1. SSe₃SnTi (space group Pm), nanosheet, 1 layer: LDA (remark: doubtful: it includes the strain energy of another functional's geometry) formation energy -0.73 eV per atom
2. YAlN₂ (yttrium aluminum nitride) (space group P3m1): SevenNet-0 (machine-learned potential) formation energy -1.25 eV per atom
3. zirconium tetrachloride (ZrCl₄) (space group P2/c): LDA formation energy -2.17 eV per atom [experiment: formation enthalpy -980.52 kJ/mol (polycrystal, 298.15 K, chlorination calorimetry)]
4. AlNbN2Br2 (space group Pm), sheet, 1 layer: PET-OMAD-S+D3(BJ) (machine-learned potential) formation energy -0.90 eV per atom
5. MgSiO3 (space group C2/m): LDA (remark: doubtful: it includes the strain energy of another functional's geometry) formation energy -3.11 eV per atom [experiment: MgSiO3 (enstatite, Pbca): formation enthalpy -1548.9 kJ/mol (298 K)]
6. InGaO₃ (indium gallium oxide) (space group Cm): PBEsol formation energy -1.72 eV per atom
7. Al₂GaInO₈Si (space group Cm): PBE+D3 formation energy -2.45 eV per atom
8. Al3Ga2P4Sb (space group Cm): MS2 (remark: doubtful: it includes the strain energy of another functional's geometry) formation energy -0.49 eV per atom
9. La9Pd5Pt (space group P1): r2SCAN formation energy -0.75 eV per atom
10. Ti₂GaAs₃ (titanium gallium arsenide) (space group P6̄m2): PBE formation energy -0.51 eV per atom
11. Ag₂NiSn intermetallic (space group P4/nmm): PET-OMat-S (machine-learned potential) formation energy -0.03 eV per atom
12. SnSiO4 (space group C2): SevenNet-l3i5+D3(BJ) (machine-learned potential) formation energy -2.04 eV per atom